First-principles data

Formula, Symmetry, Functional, Result
Sb2SSe2, Cm, DFT-LDA, Voigt–Reuss–Hill shear modulus 30.87 GPa; E_Hill 76.48 GPa; Poisson's ratio (Voigt–Reuss–Hill average) 0.239
Co2SrGeN, Cmcm, PET-OMat-S (machine-learned potential), Voigt–Reuss–Hill shear modulus 66.04 GPa; E_Hill 166.0 GPa; Poisson's ratio (Voigt–Reuss–Hill average) 0.257; longitudinal sound velocity v_l (polycrystalline) 5.522 km/s; aggregate shear-wave velocity V_S 3.159 km/s; Debye temperature (elastic) 427.0 K